First-principles data

Task: estimate the DFT-PBEsol result for rhenium solute at the Σ3[1-10](112) symmetrical tilt grain boundary in body-centered cubic molybdenum (areal solute density 1/0.73 nm⁻²) (remark: the same calculation in r2SCAN missed its lab check).
Answer: E_seg,min (from a bulk Mo substitutional site, negative if bound) -0.15 eV